Calculated properties

[GGA-PBEsol] MgSb₂O₆ (P4̄2₁m, No. 113): min. optical phonon freq. at Γ (imag. as negative) = 98.74 1/cm
[MACE-MPA-0 (machine-learned potential)] ordered Cu₂HgSn₀.₅Ge₀.₅O₄ (Amm2, No. 38): min. optical phonon freq. at Γ (imag. as negative) = -56.37 1/cm
[SevenNet-l3i5+D3(BJ) (machine-learned potential)] SrAl₂O₄ (Ama2, No. 40): min. optical phonon freq. at Γ (imag. as negative) = -26.02 1/cm
[MACE-MPA-0 (machine-learned potential)] CaLu2TiP4 (P2/m): min. optical phonon freq. at Γ (imag. as negative) = 65.92 1/cm
[PET-OMat-S (machine-learned potential)] GdHfN₂ (R3̄m, No. 166): min. optical phonon freq. at Γ (imag. as negative) = 109.8 1/cm
[PET-OMat-S (machine-learned potential)] W₆Ru₇ (R3̄m, No. 166): min. optical phonon freq. at Γ (imag. as negative) = -66.33 1/cm
[GGA-PBEsol] CaRuIn (Pnma): min. optical phonon freq. at Γ (imag. as negative) = 55.40 1/cm
[GGA-PBEsol] CoAu2Ga2 (P3m1): min. optical phonon freq. at Γ (imag. as negative) = 51.48 1/cm
[SevenNet-l3i5 (machine-learned potential)] Fe3Ni5 (Cmmm): min. optical phonon freq. at Γ (imag. as negative) = 115.0 1/cm
[MACE-MPA-0 (machine-learned potential)] DyPdAl₂ (Cmcm, No. 63): min. optical phonon freq. at Γ (imag. as negative) = 74.36 1/cm
[SevenNet-0 (machine-learned potential)] TiRhCoZn (F4̄3m, No. 216): min. optical phonon freq. at Γ (imag. as negative) = 112.9 1/cm
[optB88-vdW] SnPtS₄ (P2/m, No. 10): min. optical phonon freq. at Γ (imag. as negative) = 99.44 1/cm